First-principles data

Mn2WB4 in Immm, #71; r²SCAN; volume: 8.5 Å³ per atom
Ra4OF6 in P42/nmc; r²SCAN; volume: 23.7 Å³ per atom